Relaxed structures from a DFT study of interstitial Ni at the Ga core of the 30° Shockley partial in GaP (F-43m)

They can include metastable forms and reference structures, such as a clean host or a free molecule. Learned potentials proposed many of the starting structures, and made any amorphous part.

The defect in the dipole's cell (Ga288NiP288, charge +2), relaxed in r2SCAN:
577
Lattice="20.6184 -18.908 0.9328 19.5518 18.908 -0.8187 0 0 15.4207" pbc="T T T"
P 12.014 9.043 -0.335
Ga 27.62 9.83 -0.276
P 16.531 5.897 -0.171
Ga 25.429 6.687 -0.198
P 18.737 9.035 -0.156
P 25.408 9.038 -0.201
Ga 14.259 9.817 -0.221
Ga 20.963 9.818 -0.151
P 14.286 12.187 -0.2
P 21.065 2.745 -0.059
Ga 16.594 3.541 -0.106
Ga 23.274 3.539 -0.088
P 23.218 5.894 -0.141
Ga 18.76 6.677 -0.14
P 20.967 12.178 -0.12
Ga 16.529 12.967 -0.128
Ga 23.188 12.962 -0.147
P 23.211 15.321 -0.077
P 16.591 15.332 -0.047
Ga 18.836 16.134 -0.023
P 12.47 -0.442 0.142
P 18.968 -0.397 0.072
Ga 14.624 0.396 0.057
Ga 21.179 0.389 0.059
Ga 25.817 -2.757 0.232
Ga 12.493 -2.807 0.277
P 28.167 -6.679 0.394
Ga 10.315 -6.056 0.447
P 30.441 -3.477 0.386
Ga 30.41 -5.872 0.485
P 10.345 -3.743 0.454
P 8.07 -6.739 0.569
Ga 5.863 -2.79 0.684
Ga 32.711 -2.772 0.796
P 5.905 -0.413 0.82
Ga 3.758 0.425 0.923
P 32.982 -0.404 1.111
P 39.637 -0.405 1.056
Ga 37.44 0.405 1.107
P 4.059 2.773 1.15
Ga 6.33 3.54 1.217
P 6.385 5.903 1.32
Ga 33.223 3.645 1.39
Ga 30.986 0.636 1.469
P 33.213 5.979 1.454
Ga 8.639 6.656 1.504
P 9.212 -0.602 1.614
P 10.984 2.696 1.626
P 30.999 2.921 1.575
Ga 28.759 6.73 1.612
P 28.747 9.072 1.633
Ga 10.892 9.85 1.569
Ga 13.211 3.528 1.736
P 13.16 5.891 1.663
P 26.554 5.921 1.725
Ga 15.398 6.676 1.742
P 15.384 9.039 1.719
Ga 24.294 9.818 1.735
P 17.72 2.748 1.845
P 24.397 2.752 1.848
Ga 26.584 3.573 1.765
P 19.88 5.891 1.795
Ga 22.1 6.678 1.785
P 22.076 9.034 1.773
Ga 17.62 9.82 1.769
P 17.636 12.183 1.8
P 24.293 12.173 1.762
Ga 19.867 12.969 1.818
P 28.979 -0.368 1.863
Ga 19.94 3.535 1.855
P 19.918 15.331 1.896
Ga 22.146 16.131 1.879
P 15.649 -0.4 2.037
P 22.328 -0.402 1.99
Ga 11.303 0.373 1.995
Ga 17.857 0.394 1.997
Ga 24.532 0.399 1.964
P 18.016 -16.136 2.104
Ga 20.245 -15.338 2.079
P 20.239 -3.54 2.115
Ga 15.777 -2.757 2.135
Ga 22.462 -2.759 2.124
P 20.299 -12.979 2.158
Ga 15.883 -12.164 2.206
Ga 22.533 -12.195 2.172
P 15.873 -9.814 2.237
P 22.551 -9.833 2.203
Ga 24.787 -9.056 2.249
Ga 18.096 -9.035 2.199
P 18.07 -6.679 2.187
P 24.776 -6.69 2.226
Ga 20.294 -5.899 2.175
P 13.572 -3.56 2.221
P 26.959 -3.544 2.202
Ga 29.181 -2.766 2.183
Ga 13.613 -5.918 2.26
Ga 27.012 -5.915 2.294
Ga 9.189 -2.889 2.305
P 29.278 -9.868 2.398
Ga 11.42 -9.068 2.365
P 11.404 -6.722 2.395
P 31.53 -6.666 2.455
Ga 6.956 -5.959 2.508
P 6.974 -3.609 2.559
Ga 7.213 0.39 2.627
Ga 33.786 -5.926 2.651
P 33.833 -3.554 2.734
Ga 36.1 -2.778 2.818
P 2.731 -0.408 2.856
Ga 0.537 0.407 2.908
P 36.289 -0.407 3.007
Ga 34.12 0.451 3.071
P 7.499 2.708 3.133
P 34.254 2.802 3.301
Ga 32.108 6.728 3.411
Ga 9.779 3.441 3.479
Ga 29.864 3.655 3.533
P 9.774 5.832 3.462
P 29.878 5.982 3.528
P 12.014 9.04 3.519
Ga 12.011 6.658 3.566
Ga 14.257 9.822 3.634
Ga 27.629 9.838 3.573
P 14.348 2.741 3.706
P 27.7 2.811 3.708
P 16.525 5.889 3.685
P 23.222 5.897 3.712
Ga 18.756 6.674 3.716
Ga 25.433 6.696 3.659
P 18.738 9.034 3.699
P 25.413 9.048 3.653
Ga 20.965 9.821 3.704
P 14.277 12.195 3.659
P 20.978 12.183 3.733
Ga 16.521 12.97 3.728
Ga 23.203 12.972 3.707
Ga 27.784 0.492 3.827
P 21.068 2.746 3.792
Ga 16.584 3.53 3.753
Ga 23.274 3.543 3.768
P 16.574 15.335 3.811
P 23.256 15.336 3.775
Ga 18.816 16.132 3.833
Ni 29.532 -1.073 3.907
P 19 -0.402 3.916
P 25.64 -0.4 3.927
Ga 14.472 0.391 3.934
Ga 21.201 0.391 3.901
P 21.335 -16.135 4.002
Ga 16.932 -15.326 4.049
Ga 23.576 -15.339 4.017
Ga 19.113 -2.758 4.031
P 12.23 -0.418 4.039
P 16.967 -12.969 4.123
P 23.642 -12.979 4.103
Ga 19.194 -12.185 4.093
P 19.203 -9.825 4.124
Ga 21.432 -9.044 4.127
P 21.415 -6.683 4.112
Ga 16.954 -5.904 4.116
Ga 23.647 -5.907 4.141
P 16.901 -3.548 4.058
P 23.606 -3.542 4.074
Ga 12.439 -2.771 4.136
Ga 25.842 -2.76 4.12
Ga 25.886 -12.202 4.17
P 25.916 -9.833 4.191
Ga 14.762 -9.047 4.178
P 14.738 -6.695 4.172
P 12.546 -9.843 4.259
Ga 28.161 -9.054 4.299
P 28.163 -6.665 4.253
Ga 10.26 -5.899 4.311
Ga 30.398 -5.838 4.338
P 10.221 -3.51 4.324
P 30.429 -3.389 4.311
P 8.061 -6.719 4.422
Ga 5.936 -2.79 4.533
P 6.185 -0.423 4.629
Ga 32.727 -2.757 4.67
Ga 3.94 0.397 4.745
P 39.564 -0.405 4.914
P 32.998 -0.392 4.983
Ga 37.368 0.41 4.975
P 4.09 2.759 4.996
Ga 6.349 3.529 5.058
P 6.394 5.897 5.163
Ga 30.955 0.587 5.318
Ga 33.2 3.624 5.268
P 33.203 5.963 5.325
P 30.976 2.882 5.44
Ga 8.644 6.656 5.351
Ga 10.892 9.857 5.416
P 10.943 2.671 5.506
P 13.149 5.874 5.521
Ga 28.754 6.73 5.478
P 28.745 9.072 5.483
Ga 13.192 3.504 5.601
Ga 26.57 3.576 5.643
P 19.882 5.89 5.649
P 26.548 5.923 5.582
Ga 15.39 6.667 5.596
Ga 22.101 6.675 5.64
P 15.381 9.033 5.571
P 22.075 9.031 5.628
Ga 17.618 9.816 5.622
Ga 24.293 9.814 5.591
P 17.637 12.18 5.649
P 24.287 12.167 5.623
P 17.725 2.747 5.696
P 24.384 2.752 5.704
Ga 19.944 3.534 5.709
Ga 19.869 12.97 5.667
P 19.923 15.332 5.738
Ga 22.151 16.137 5.717
P 15.67 -0.405 5.833
P 22.299 -0.407 5.849
Ga 17.872 0.392 5.818
Ga 24.492 0.397 5.829
Ga 20.231 -15.337 5.937
P 17.998 -16.135 5.966
P 20.292 -12.978 6.014
Ga 22.525 -12.191 6.029
P 18.065 -6.684 6.047
Ga 20.288 -5.904 6.033
P 13.575 -3.566 6.042
P 20.231 -3.545 5.973
Ga 15.779 -2.762 5.974
Ga 22.452 -2.764 5.978
P 29.049 -0.472 5.988
Ga 11.175 0.363 6.044
Ga 15.874 -12.173 6.069
P 15.868 -9.821 6.099
P 22.548 -9.83 6.058
Ga 24.785 -9.056 6.108
Ga 18.091 -9.04 6.058
P 24.778 -6.691 6.085
Ga 13.616 -5.923 6.1
P 26.993 -3.544 6.089
Ga 11.419 -9.075 6.186
P 11.407 -6.729 6.185
Ga 27.014 -5.912 6.165
P 29.28 -9.868 6.251
P 31.524 -6.66 6.308
Ga 29.251 -2.812 6.262
Ga 6.95 -5.971 6.374
Ga 9.158 -2.887 6.373
Ga 33.779 -5.913 6.513
P 6.95 -3.625 6.452
P 33.83 -3.541 6.612
P 2.756 -0.399 6.641
Ga 36.094 -2.77 6.683
Ga 0.553 0.406 6.709
Ga 7.083 0.408 6.68
P 36.245 -0.399 6.891
Ga 34.051 0.444 7.017
P 7.462 2.736 7.009
P 9.156 -0.596 7.059
P 34.236 2.798 7.18
Ga 9.756 3.461 7.348
P 9.765 5.845 7.319
Ga 32.088 6.739 7.275
Ga 29.86 3.62 7.414
P 29.868 5.964 7.384
Ga 12.008 6.663 7.419
P 12.013 9.044 7.37
Ga 27.62 9.827 7.427
P 16.531 5.896 7.538
Ga 25.428 6.686 7.521
P 25.407 9.037 7.509
Ga 14.258 9.82 7.486
P 14.284 12.19 7.507
P 14.372 2.74 7.558
P 27.685 2.788 7.558
Ga 16.595 3.54 7.604
Ga 23.271 3.537 7.632
P 23.217 5.892 7.569
Ga 18.76 6.676 7.569
P 18.737 9.035 7.553
Ga 20.963 9.818 7.559
P 20.967 12.177 7.588
Ga 16.528 12.969 7.578
Ga 23.187 12.962 7.562
P 23.211 15.321 7.631
Ga 27.752 0.45 7.743
P 21.063 2.743 7.651
P 16.593 15.332 7.658
Ga 18.836 16.134 7.683
P 21.34 -16.138 7.846
P 18.964 -0.4 7.778
P 25.598 -0.413 7.765
Ga 14.626 0.396 7.766
Ga 21.175 0.387 7.764
Ga 16.913 -15.332 7.913
Ga 23.582 -15.344 7.859
P 23.643 -12.984 7.949
P 23.585 -3.552 7.927
P 16.884 -3.542 7.915
Ga 19.1 -2.756 7.887
P 12.471 -0.443 7.851
P 16.962 -12.975 7.982
Ga 19.189 -12.189 7.951
Ga 25.888 -12.216 8.019
P 19.201 -9.83 7.98
P 25.914 -9.847 8.045
Ga 14.749 -9.042 8.035
Ga 21.429 -9.049 7.984
P 14.723 -6.687 8.03
P 21.411 -6.69 7.967
Ga 16.942 -5.901 7.973
Ga 23.64 -5.913 7.997
Ga 12.493 -2.808 7.987
Ga 25.81 -2.77 7.97
P 12.525 -9.818 8.116
P 28.165 -6.688 8.116
Ga 28.156 -9.068 8.157
Ga 10.315 -6.058 8.156
Ga 30.414 -5.895 8.233
P 10.346 -3.744 8.164
P 30.456 -3.519 8.205
P 8.07 -6.741 8.274
Ga 5.863 -2.79 8.393
Ga 32.713 -2.715 8.545
P 5.905 -0.413 8.526
Ga 3.758 0.424 8.628
P 39.629 -0.404 8.751
Ga 37.428 0.403 8.805
P 32.854 -0.356 8.899
P 4.059 2.771 8.859
Ga 6.33 3.538 8.927
P 6.384 5.9 9.03
Ga 33.163 3.62 9.142
P 33.201 5.962 9.178
Ga 8.639 6.651 9.215
P 9.212 -0.603 9.323
P 10.985 2.695 9.336
P 30.952 2.888 9.318
Ga 28.749 6.742 9.324
P 28.742 9.082 9.338
Ga 10.897 9.833 9.285
Ga 13.212 3.528 9.445
P 13.16 5.89 9.371
P 26.552 5.913 9.439
P 15.385 9.038 9.425
Ga 24.294 9.82 9.446
Ga 26.591 3.558 9.51
P 19.88 5.891 9.506
Ga 15.398 6.675 9.45
Ga 22.1 6.677 9.497
P 22.076 9.034 9.483
Ga 17.62 9.819 9.478
P 17.637 12.182 9.507
P 24.292 12.174 9.472
Ga 19.868 12.969 9.526
P 28.878 -0.399 9.631
P 17.721 2.747 9.556
P 24.393 2.749 9.562
Ga 19.941 3.533 9.568
P 19.919 15.331 9.602
Ga 22.147 16.131 9.587
P 15.65 -0.399 9.747
P 22.302 -0.407 9.703
Ga 11.304 0.372 9.705
Ga 17.86 0.393 9.708
Ga 24.498 0.393 9.687
P 18.01 -16.139 9.815
Ga 20.238 -15.341 9.788
P 20.227 -3.546 9.824
Ga 15.777 -2.757 9.845
Ga 22.447 -2.764 9.833
P 20.296 -12.982 9.867
Ga 15.868 -12.173 9.924
Ga 22.53 -12.198 9.882
P 15.867 -9.821 9.95
P 22.548 -9.836 9.913
Ga 18.09 -9.041 9.91
P 18.065 -6.684 9.897
P 24.774 -6.695 9.938
Ga 20.287 -5.904 9.886
P 13.572 -3.56 9.931
P 26.966 -3.547 9.932
Ga 30.933 0.629 9.93
Ga 24.784 -9.06 9.961
Ga 13.612 -5.917 9.97
Ga 27.009 -5.913 10.014
Ga 9.189 -2.89 10.015
Ga 29.193 -2.728 9.999
P 29.279 -9.875 10.11
Ga 11.417 -9.067 10.076
P 11.404 -6.721 10.105
P 31.542 -6.696 10.182
Ga 6.956 -5.96 10.216
P 6.973 -3.609 10.268
Ga 7.211 0.389 10.337
Ga 33.789 -5.925 10.362
P 33.851 -3.557 10.446
Ga 36.114 -2.779 10.529
P 2.732 -0.408 10.559
Ga 0.538 0.406 10.607
P 36.335 -0.417 10.716
Ga 34.149 0.373 10.792
P 7.498 2.706 10.843
P 34.252 2.759 11.014
Ga 32.097 6.736 11.125
Ga 9.778 3.438 11.19
P 9.774 5.828 11.173
P 29.859 6.026 11.244
P 12.019 9.027 11.233
Ga 29.878 3.708 11.253
Ga 12.013 6.649 11.278
Ga 14.259 9.815 11.343
Ga 27.628 9.842 11.283
P 14.348 2.742 11.416
P 27.724 2.764 11.417
P 16.525 5.89 11.395
P 23.223 5.897 11.424
Ga 18.756 6.674 11.426
Ga 25.434 6.697 11.369
P 18.738 9.035 11.409
P 25.413 9.049 11.363
Ga 20.965 9.821 11.414
P 14.285 12.185 11.365
P 20.977 12.183 11.443
Ga 16.526 12.964 11.438
Ga 23.202 12.973 11.417
P 21.069 2.747 11.506
Ga 16.584 3.53 11.463
Ga 23.276 3.54 11.482
P 16.585 15.327 11.52
P 23.255 15.337 11.485
Ga 18.823 16.129 11.543
P 18.998 -0.401 11.632
P 25.604 -0.405 11.636
Ga 14.474 0.392 11.645
Ga 21.198 0.391 11.621
Ga 27.793 0.385 11.567
P 21.335 -16.136 11.708
Ga 23.575 -15.34 11.725
Ga 19.11 -2.758 11.743
P 12.231 -0.417 11.749
Ga 16.911 -15.338 11.758
P 16.965 -12.977 11.832
P 23.642 -12.981 11.812
Ga 19.19 -12.19 11.803
P 19.2 -9.829 11.834
Ga 21.428 -9.048 11.837
P 21.409 -6.688 11.822
Ga 16.953 -5.903 11.827
Ga 23.639 -5.912 11.85
P 23.582 -3.551 11.782
P 16.899 -3.547 11.769
Ga 12.44 -2.77 11.846
Ga 25.805 -2.759 11.819
Ga 25.885 -12.204 11.88
P 25.915 -9.836 11.901
Ga 14.761 -9.043 11.889
P 14.738 -6.692 11.882
P 12.547 -9.835 11.971
Ga 28.159 -9.058 12.01
P 28.171 -6.675 11.963
Ga 10.259 -5.896 12.021
P 10.221 -3.508 12.034
P 30.442 -3.452 11.979
P 8.06 -6.715 12.133
Ga 30.41 -5.85 12.058
Ga 5.935 -2.791 12.243
P 6.182 -0.424 12.339
Ga 32.736 -2.743 12.368
Ga 31.011 0.631 12.432
Ga 3.936 0.397 12.454
P 39.594 -0.409 12.623
P 33.064 -0.411 12.736
Ga 37.407 0.406 12.674
P 4.089 2.759 12.705
Ga 6.347 3.528 12.768
P 6.394 5.895 12.873
Ga 33.195 3.628 12.959
P 33.214 5.968 13.028
P 30.998 2.879 13.123
Ga 8.643 6.653 13.061
Ga 10.895 9.845 13.129
P 10.942 2.67 13.217
P 13.15 5.871 13.235
Ga 28.748 6.752 13.189
P 28.742 9.089 13.2
Ga 13.192 3.503 13.313
Ga 26.591 3.569 13.317
P 26.551 5.922 13.289
Ga 15.391 6.665 13.307
Ga 22.101 6.676 13.35
P 15.382 9.031 13.283
P 22.075 9.032 13.338
Ga 17.619 9.815 13.334
Ga 24.293 9.815 13.301
P 24.287 12.168 13.334
P 17.725 2.748 13.408
P 24.396 2.753 13.416
Ga 19.944 3.535 13.42
P 19.882 5.891 13.36
P 17.638 12.179 13.363
Ga 19.87 12.969 13.379
Ga 22.152 16.137 13.43
P 15.67 -0.404 13.545
P 29.075 -0.338 13.469
Ga 17.872 0.394 13.532
Ga 24.501 0.397 13.543
P 19.924 15.332 13.452
Ga 20.235 -15.336 13.644
P 22.304 -0.404 13.571
P 18.008 -16.137 13.667
P 20.296 -12.977 13.722
Ga 22.528 -12.188 13.738
Ga 20.289 -5.902 13.744
P 20.227 -3.543 13.685
Ga 15.78 -2.76 13.685
Ga 22.446 -2.761 13.688
Ga 15.878 -12.167 13.774
P 15.872 -9.816 13.808
P 22.551 -9.827 13.768
Ga 18.094 -9.037 13.768
Ga 24.788 -9.05 13.816
P 18.066 -6.681 13.758
P 24.784 -6.683 13.791
Ga 13.617 -5.919 13.81
P 13.576 -3.563 13.753
P 26.993 -3.523 13.773
Ga 29.225 -2.686 13.814
Ga 11.175 0.363 13.755
Ga 11.419 -9.067 13.896
P 11.407 -6.723 13.896
Ga 27.021 -5.896 13.861
P 29.281 -9.872 13.96
P 31.535 -6.68 14.015
Ga 6.95 -5.971 14.087
Ga 9.157 -2.887 14.084
Ga 33.788 -5.931 14.218
P 6.949 -3.625 14.163
P 33.843 -3.563 14.299
Ga 36.106 -2.777 14.388
P 2.76 -0.4 14.357
Ga 0.558 0.407 14.426
Ga 7.081 0.408 14.391
P 36.32 -0.411 14.6
Ga 34.148 0.435 14.645
P 7.461 2.736 14.72
P 9.154 -0.596 14.77
P 34.263 2.792 14.861
P 9.765 5.845 15.031
Ga 32.098 6.751 14.967
Ga 9.755 3.461 15.059
Ga 29.886 3.638 15.05
P 29.879 5.978 15.088
Ga 12.008 6.662 15.133
Ga 27.833 0.473 15.3
P 14.371 2.741 15.27
P 27.709 2.811 15.257
P 25.665 -0.396 15.472
P 21.341 -16.136 15.556
Ga 16.931 -15.329 15.614
Ga 23.583 -15.343 15.57
P 16.886 -3.539 15.627
P 23.592 -3.542 15.632
Ga 19.103 -2.754 15.6
P 16.971 -12.971 15.687
P 23.645 -12.982 15.66
Ga 19.196 -12.185 15.659
Ga 25.89 -12.213 15.728
P 19.206 -9.826 15.69
Ga 14.753 -9.037 15.743
Ga 21.434 -9.044 15.693
P 14.725 -6.683 15.74
P 21.417 -6.684 15.676
Ga 16.945 -5.897 15.683
Ga 23.646 -5.905 15.702
P 12.529 -9.81 15.824
P 25.916 -9.842 15.754
Ga 28.158 -9.063 15.862
